| Compound | System | Functional | Remark | Quadrupole coupling C_Q of ¹⁷O [MHz] | Field-gradient asymmetry η |
|---|---|---|---|---|---|
| amorphous InGaZnO$_4$ generated with a cooling rate of 3 K/ps | O atom (bonded to 1 In and 2 Zn; 2.99 Å from the defect) at interstitial H (charge -1; as H on metal; nearest metals Zn at 1.8 Å, In at 2.0 Å, In at 2.4 Å, Ga at 2.7 Å and Ga at 2.7 Å) | DFT (r2SCAN) | such values missed their lab check; a learned potential made the glass; usually not the lowest form at this charge | 3.62 | 0.50 |